DFT results

free-standing (-111) slab of monoclinic (P21/c) Hf0.5Zr0.5O2 with 5 cation layers, hafnium and zirconium occupying alternate planes, 2 H2O added to each face of the 44 Å² cell / one-shot HSE06 on r²SCAN+rVV10 orbitals and geometries (remark: this method missed its lab check; sensitive to the arrangement of H; the k-mesh can miss a band edge) / ionisation energy from the bulk band edge (face with the higher vacuum level) 7.33 eV / depth of the bulk valence band maximum below the lower of the two surface vacuum levels 7.28 eV
free-standing (-101) slab of monoclinic (P21/c) HfO2 with 7 cation layers, unpassivated / r²SCAN+rVV10 (remark: not checked against measurements; the k-mesh can miss a band edge) / mean IE of the two faces 6.90 eV / E_vac − E_CBM averaged over both faces 2.36 eV / theoretical electronic band gap (counting any surface states) 4.5 eV
unsupported 6-cation-layer (001) slab cleaved from ferroelectric o-ZrO2 (Pca21), polar axis: c, substitution: O → 2 F, substitutions per face per cell: 1, cell area: 27 Å², face labels: by as-cut polarization / one-shot HSE06 on r²SCAN+rVV10 orbitals and geometries (remark: not checked against measurements; the film left that phase as it relaxed, and what it became depends on the search; the k-mesh can miss a band edge) / ionisation energy of the positively polarised face 8.91 eV / ionisation potential at the negatively polarised face 8.91 eV / electron affinity χ of the positively poled surface 3.46 eV / electron affinity E_vac − EC on the side with negative bound polarization charge 3.47 eV / theoretical electronic band gap (counting any surface states) 5.4 eV